Simulation summary

Calculations on AlBr* + * → Al* + Br* on Mo(111), with * a surface site with harmonic transition-state theory on r2SCAN+rVV10//rev-vdW-DF2 (remark: the same calculation in rev-vdW-DF2 missed its lab check on barriers) yield a log10 of the forward rate constant in s⁻¹ (200 °C) of 11.0, a log10 of the forward rate constant in s⁻¹ (300 °C) of 11.2, a log10 of the forward rate constant in s⁻¹ (400 °C) of 11.4, a log10 of the backward rate constant in s⁻¹ (300 °C, per site at unit coverages) of 5.8 and a log10 of the reaction probability per collision from the gas (300 °C) of 0.0.
With harmonic transition-state theory on RPBE//rev-vdW-DF2, we obtain for the reaction Ru(C6H6)* → Ru(cyclo[CCHCHCHCHCH])* + H* on Ru(0001) a log10 of the forward rate constant in s⁻¹ (200 °C) of -1.3, a log10 of the forward rate constant in s⁻¹ (300 °C) of 1.1, a log10 of the forward rate constant in s⁻¹ (400 °C) of 2.8 and a log10 of the backward rate constant in s⁻¹ (300 °C, per site at unit coverages) of 6.2.
With harmonic transition-state theory on optB88-vdW//rev-vdW-DF2, we obtain for SiI(ads) + H(ads) → HI(ads) + Si(ads) on Si-terminated Mo3Si(110) (remark: the same calculation in rev-vdW-DF2 missed its lab check on barriers; the path may rise further; only an estimate, as no saddle converged) a log10 of the forward rate constant in s⁻¹ (200 °C, per site at unit coverages) of 0.3, a log10 of the forward rate constant in s⁻¹ (300 °C, per site at unit coverages) of 2.7, a log10 of the forward rate constant in s⁻¹ (400 °C, per site at unit coverages) of 4.4 and a log10 of the backward rate constant in s⁻¹ (300 °C, per site at unit coverages) of 6.8.
Calculations on CH3CH(CH3)O* → CH3C(CH3)O* + H* on Cu(111) with harmonic transition-state theory on r2SCAN+rVV10//rev-vdW-DF2 (remark: the same calculation in rev-vdW-DF2 missed its lab check on barriers) yield a log10 of the forward rate constant in s⁻¹ (200 °C) of 2.7, a log10 of the forward rate constant in s⁻¹ (300 °C) of 4.6, a log10 of the forward rate constant in s⁻¹ (400 °C) of 6.0 and a log10 of the backward rate constant in s⁻¹ (300 °C, per site at unit coverages) of 7.4.
Calculations on CHCHCHCHCHCH* → CHCHCHCHCHC* + H* on Rh(111) with harmonic transition-state theory on rev-vdW-DF2 (remark: this method missed its lab check on barriers) yield a log10 of the forward rate constant in s⁻¹ (200 °C) of 10.4, a log10 of the forward rate constant in s⁻¹ (300 °C) of 10.9, a log10 of the forward rate constant in s⁻¹ (400 °C) of 11.3 and a log10 of the backward rate constant in s⁻¹ (300 °C, per site at unit coverages) of 8.0.
Calculations on AlH(CH3)2Br* -> AlH(CH3)2* + Br* on γ-TiAl(110) with Al termination with harmonic transition-state theory on optB88-vdW//rev-vdW-DF2 (remark: the same calculation in rev-vdW-DF2 missed its lab check on barriers; a bond is so stretched that an adsorbate may be little more than its pieces; the barrier may be far too high, as the path may not begin at the reactant's lowest pose; an earlier saddle may be higher) yield a log10 of the forward rate constant in s⁻¹ (200 °C) of 8.9, a log10 of the forward rate constant in s⁻¹ (300 °C) of 9.7 and a log10 of the forward rate constant in s⁻¹ (400 °C) of 10.2.
Calculations on SiF3N(CH3)2* dissociation into N(CH3)2* and SiF3* on the Co/Si-terminated CoSi(100) surface with harmonic transition-state theory on optB88-vdW//rev-vdW-DF2 (remark: the same calculation in rev-vdW-DF2 missed its lab check on barriers; the saddle is mainly another motion than the bond's breaking) yield a log10 of the forward rate constant in s⁻¹ (200 °C) of 6.3, a log10 of the forward rate constant in s⁻¹ (300 °C) of 7.4, a log10 of the forward rate constant in s⁻¹ (400 °C) of 8.1 and a log10 of the reaction probability per collision from the gas (300 °C) of -2.8.
Calculations on the dissociation of adsorbed SiH3F into adsorbed SiH2F and H on Si/Ti-terminated C54 TiSi2(131) (a < b < c setting) with harmonic transition-state theory on rev-vdW-DF2 (remark: this method missed its lab check on barriers) yield a log10 of the forward rate constant in s⁻¹ (200 °C) of 12.7, a log10 of the forward rate constant in s⁻¹ (300 °C) of 12.8, a log10 of the forward rate constant in s⁻¹ (400 °C) of 12.9, a log10 of the backward rate constant in s⁻¹ (300 °C, per site at unit coverages) of 8.1 and a log10 of the reaction probability per collision from the gas (300 °C) of 0.0.
Calculations on the NiSi(010) surface step CH2CCHC(CH2)O(ad) → CH2CCHCCH2(ad) + O(ad) (Ni/Si-terminated, cell edges b < a < c) with harmonic transition-state theory on r2SCAN+rVV10//rev-vdW-DF2 (remark: the same calculation in rev-vdW-DF2 missed its lab check on barriers) yield a log10 of the forward rate constant in s⁻¹ (200 °C) of 1.4, a log10 of the forward rate constant in s⁻¹ (300 °C) of 3.4, a log10 of the forward rate constant in s⁻¹ (400 °C) of 4.9 and a log10 of the backward rate constant in s⁻¹ (300 °C, per site at unit coverages) of -5.7.
With harmonic transition-state theory on r2SCAN+rVV10//rev-vdW-DF2, we obtain for the elementary step SiCl2I2* + * → SiClI2* + Cl* on CoSi2(111) with Si termination (remark: the same calculation in rev-vdW-DF2 missed its lab check on barriers) a log10 of the forward rate constant in s⁻¹ (200 °C) of 1.2, a log10 of the forward rate constant in s⁻¹ (300 °C) of 3.4, a log10 of the forward rate constant in s⁻¹ (400 °C) of 4.9, a log10 of the backward rate constant in s⁻¹ (300 °C, per site at unit coverages) of -6.8 and a log10 of the reaction probability per collision from the gas (300 °C) of -9.2.
With harmonic transition-state theory on RPBE//rev-vdW-DF2, we obtain for the reaction SiCl* + H* → HCl* + Si* on Si-terminated hexagonal MoSi2(10-11) a log10 of the forward rate constant in s⁻¹ (200 °C, per site at unit coverages) of -4.5, a log10 of the forward rate constant in s⁻¹ (300 °C, per site at unit coverages) of -1.4, a log10 of the forward rate constant in s⁻¹ (400 °C, per site at unit coverages) of 0.7 and a log10 of the backward rate constant in s⁻¹ (300 °C, per site at unit coverages) of 7.4.
With harmonic transition-state theory on rev-vdW-DF2, we obtain for the elementary step Al(N(CH3)2)2(C5H5)* → Al(N(CH3)2)2* + C5H5* over RhAl(110) with mixed Al/Rh termination (remark: this method missed its lab check on barriers; an earlier saddle may be higher) a log10 of the forward rate constant in s⁻¹ (200 °C) of 13.0, a log10 of the forward rate constant in s⁻¹ (300 °C) of 13.1, a log10 of the forward rate constant in s⁻¹ (400 °C) of 13.1, a log10 of the backward rate constant in s⁻¹ (300 °C, per site at unit coverages) of 6.2 and a log10 of the reaction probability per collision from the gas (300 °C) of 0.0.
Calculations on the surface step CH2CHCH* + O* → CH2CHC* + OH* on the (211) face of iridium with harmonic transition-state theory on optB88-vdW//rev-vdW-DF2 (remark: the same calculation in rev-vdW-DF2 missed its lab check on barriers; a much lower path may exist) yield a log10 of the forward rate constant in s⁻¹ (200 °C, per site at unit coverages) of -7.4, a log10 of the forward rate constant in s⁻¹ (300 °C, per site at unit coverages) of -3.9, a log10 of the forward rate constant in s⁻¹ (400 °C, per site at unit coverages) of -1.4 and a log10 of the backward rate constant in s⁻¹ (300 °C, per site at unit coverages) of -3.2.
Calculations on the reaction Ir(CH2CHCH2)2* → Ir(CH2CHCH2)(CH2CHCH)* + H* on Si-terminated IrSi(011) (axes b < a < c) with harmonic transition-state theory on RPBE//rev-vdW-DF2 yield a log10 of the forward rate constant in s⁻¹ (200 °C) of 8.4, a log10 of the forward rate constant in s⁻¹ (300 °C) of 9.4, a log10 of the forward rate constant in s⁻¹ (400 °C) of 10.2 and a log10 of the backward rate constant in s⁻¹ (300 °C, per site at unit coverages) of 8.7.
Calculations on the reaction Ni(cyclo[C(CHCH3)CHCHCHCH])(EtCp)* → Ni(EtCp)* + cyclo[C(CHCH3)CHCHCHCH]* on Si-terminated NiSi2(111) with harmonic transition-state theory on RPBE//rev-vdW-DF2 yield a log10 of the forward rate constant in s⁻¹ (200 °C) of 10.6, a log10 of the forward rate constant in s⁻¹ (300 °C) of 10.9, a log10 of the forward rate constant in s⁻¹ (400 °C) of 11.2 and a log10 of the backward rate constant in s⁻¹ (300 °C, per site at unit coverages) of -4.8.
Calculations on CH3CH* dissociation into CH3* and CH* on the N/Ti-terminated TiN(100) surface with harmonic transition-state theory on optB88-vdW//rev-vdW-DF2 (remark: the same calculation in rev-vdW-DF2 missed its lab check on barriers) yield a log10 of the forward rate constant in s⁻¹ (200 °C) of 0.0, a log10 of the forward rate constant in s⁻¹ (300 °C) of 2.3, a log10 of the forward rate constant in s⁻¹ (400 °C) of 4.0 and a log10 of the backward rate constant in s⁻¹ (300 °C, per site at unit coverages) of 4.9.
With harmonic transition-state theory on RPBE//rev-vdW-DF2, we obtain for NHN(ad) → N2(ad) + H(ad) on β-Mo2N(001) (Mo/N-terminated) a log10 of the forward rate constant in s⁻¹ (200 °C) of 4.8, a log10 of the forward rate constant in s⁻¹ (300 °C) of 6.3, a log10 of the forward rate constant in s⁻¹ (400 °C) of 7.4 and a log10 of the backward rate constant in s⁻¹ (300 °C, per site at unit coverages) of 2.9.
With harmonic transition-state theory on rev-vdW-DF2, we obtain for the reaction Al(CH3)(Cp)* → Al(Cp)* + CH3* on Al/Sc-terminated Al3Sc(111) (remark: this method missed its lab check on barriers) a log10 of the forward rate constant in s⁻¹ (200 °C) of 5.5, a log10 of the forward rate constant in s⁻¹ (300 °C) of 6.7, a log10 of the forward rate constant in s⁻¹ (400 °C) of 7.6 and a log10 of the backward rate constant in s⁻¹ (300 °C, per site at unit coverages) of 6.6.
Calculations on the reaction TaCp(CO)* → Ta(CO)* + (Cp)* on Al-terminated Al3Ta(110) with harmonic transition-state theory on r2SCAN+rVV10//rev-vdW-DF2 (remark: the same calculation in rev-vdW-DF2 missed its lab check on barriers; only an estimate, as no saddle converged) yield a log10 of the forward rate constant in s⁻¹ (200 °C) of -18.2, a log10 of the forward rate constant in s⁻¹ (300 °C) of -12.7, a log10 of the forward rate constant in s⁻¹ (400 °C) of -8.8 and a log10 of the backward rate constant in s⁻¹ (300 °C, per site at unit coverages) of 6.4.
Calculations on the elementary step cyclo[C(CH2CH3)CH2CH2CH2CH]* ⟶ cyclo[C(CH2CH3)CH2CH2CHCH]* + H* on the Ru/Si-terminated (110) facet of RuSi in the CsCl structure with harmonic transition-state theory on RPBE//rev-vdW-DF2 (remark: the reactant is unbound in this method, so this means little) yield a log10 of the forward rate constant in s⁻¹ (200 °C) of 2.2, a log10 of the forward rate constant in s⁻¹ (300 °C) of 4.1 and a log10 of the forward rate constant in s⁻¹ (400 °C) of 5.4.
With harmonic transition-state theory on optB88-vdW//rev-vdW-DF2, we obtain for CoH(PF2)(PF3)2* dissociation into CoH(PF3)2* and PF2* on the Al/Co-terminated CoAl(110) surface (remark: the same calculation in rev-vdW-DF2 missed its lab check on barriers; the program warned about an electronic state) a log10 of the forward rate constant in s⁻¹ (200 °C) of 5.8, a log10 of the forward rate constant in s⁻¹ (300 °C) of 7.0, a log10 of the forward rate constant in s⁻¹ (400 °C) of 7.9 and a log10 of the backward rate constant in s⁻¹ (300 °C, per site at unit coverages) of 7.3.
Calculations on the elementary step CH2C* → CH2* + C* on NbSi2(10-12) with Si termination with harmonic transition-state theory on RPBE//rev-vdW-DF2 yield a log10 of the forward rate constant in s⁻¹ (200 °C) of 0.2, a log10 of the forward rate constant in s⁻¹ (300 °C) of 2.4, a log10 of the forward rate constant in s⁻¹ (400 °C) of 4.0 and a log10 of the backward rate constant in s⁻¹ (300 °C, per site at unit coverages) of 6.1.
With harmonic transition-state theory on rev-vdW-DF2, we obtain for the reaction H2O* + O* → 2 OH* on Al-terminated θ-CuAl2(001) (remark: this method missed its lab check on barriers) a log10 of the forward rate constant in s⁻¹ (200 °C, per site at unit coverages) of 12.2, a log10 of the forward rate constant in s⁻¹ (300 °C, per site at unit coverages) of 12.3, a log10 of the forward rate constant in s⁻¹ (400 °C, per site at unit coverages) of 12.3 and a log10 of the backward rate constant in s⁻¹ (300 °C, per site at unit coverages) of 10.3.
With harmonic transition-state theory on r2SCAN+rVV10//rev-vdW-DF2, we obtain for the reaction Ir(CH2CHCH2)3* → Ir(CH2CHCH2)2* + CH2CHCH2* on Al/Ir-terminated IrAl(110) (remark: the same calculation in rev-vdW-DF2 missed its lab check on barriers; only an estimate, as no saddle converged) a log10 of the forward rate constant in s⁻¹ (200 °C) of 6.5, a log10 of the forward rate constant in s⁻¹ (300 °C) of 7.8, a log10 of the forward rate constant in s⁻¹ (400 °C) of 8.8 and a log10 of the reaction probability per collision from the gas (300 °C) of -2.1.
Calculations on H loss from CHNH* to give HCN* and H* on the N-terminated (10-11) facet of epsilon-TaN with harmonic transition-state theory on r2SCAN+rVV10//rev-vdW-DF2 (remark: the same calculation in rev-vdW-DF2 missed its lab check on barriers) yield a log10 of the forward rate constant in s⁻¹ (200 °C) of 1.6, a log10 of the forward rate constant in s⁻¹ (300 °C) of 3.6, a log10 of the forward rate constant in s⁻¹ (400 °C) of 5.0 and a log10 of the backward rate constant in s⁻¹ (300 °C, per site at unit coverages) of -1.7.
With harmonic transition-state theory on optB88-vdW//rev-vdW-DF2, we obtain for the surface reaction CH3C(N)NC(CH2)CH2* → CH2C(CH2)NC(CH2)N* + H* on the Ni-terminated δ-Ni2Si(100) surface (axes b < a < c) (remark: the same calculation in rev-vdW-DF2 missed its lab check on barriers) a log10 of the forward rate constant in s⁻¹ (200 °C) of 1.2, a log10 of the forward rate constant in s⁻¹ (300 °C) of 3.1, a log10 of the forward rate constant in s⁻¹ (400 °C) of 4.4 and a log10 of the backward rate constant in s⁻¹ (300 °C, per site at unit coverages) of 10.6.
Calculations on the surface reaction TiF4(ads) + AlH2(ads) → AlH2F(ads) + TiF3(ads) on Al-terminated Al3Ti(110) with harmonic transition-state theory on RPBE//rev-vdW-DF2 (remark: the saddle has no imaginary mode on a rigid slab) yield a log10 of the forward rate constant in s⁻¹ (200 °C, per site at unit coverages) of 7.1, a log10 of the forward rate constant in s⁻¹ (300 °C, per site at unit coverages) of 8.1, a log10 of the forward rate constant in s⁻¹ (400 °C, per site at unit coverages) of 8.8 and a log10 of the backward rate constant in s⁻¹ (300 °C, per site at unit coverages) of 10.9.
With harmonic transition-state theory on r2SCAN+rVV10//rev-vdW-DF2, we obtain for Al(N(CH3)2)3* + RuCl4* → Al(N(CH3)2)3Cl* + RuCl3* on the Al-terminated RuAl(100) surface (remark: the same calculation in rev-vdW-DF2 missed its lab check on barriers; the barrier may be too low, as DFT didn't follow the whole path; a lower minimum lies just before the saddle; only an estimate, as no saddle converged) a log10 of the forward rate constant in s⁻¹ (200 °C, per site at unit coverages) of 7.6, a log10 of the forward rate constant in s⁻¹ (300 °C, per site at unit coverages) of 8.6 and a log10 of the forward rate constant in s⁻¹ (400 °C, per site at unit coverages) of 9.3.